With r²SCAN, we obtain for Pd₂LiH₂ in No. 71 a formation energy per atom of -0.25 eV atom⁻¹.
Calculations on GaPtNa in No. 62 with r²SCAN yield a formation energy per atom of -0.57 eV atom⁻¹.
With r²SCAN, we obtain for Zr3P2Te in R-3m a formation energy per atom of -1.41 eV atom⁻¹.
With r²SCAN, we obtain for perovskite NiLiH₃ a formation energy per atom of -0.29 eV atom⁻¹.
Calculations on Li₅AsS₄Cl₂ in No. 38 with r²SCAN yield a formation energy per atom of -1.31 eV atom⁻¹.
Calculations on Pt2B in P4/mmm (no spin) with r²SCAN yield a formation energy per atom of 0.10 eV atom⁻¹.
With r²SCAN, we obtain for VSbO4 in Cc a formation energy per atom of -2.05 eV atom⁻¹.
Calculations on IrRuSc₂ in No. 225 with r²SCAN yield a formation energy per atom of -0.90 eV atom⁻¹.